| Compound | Space group | Method | V/N [Å^3/atom] |
|---|---|---|---|
| Cu3HfS4 | P-43m, #215 | optB88-vdW | 21.5 |